Formula & Symmetry & Case & Theory & Formation energy E_f [eV] \\
\hline
rhombohedral cesium dichloroiodide & R-3m, #166 & neutral interstitial chlorine (Clᵢ), 32 atoms per supercell, pure elements as reference & DFT (LDA) & 1.1 \\
Cu2InScO4 & P-3m1 & neutral O vacancy (site 2 of 2), 32-atom cell, from the pure elements & DFT-PBEsol & 4.0 \\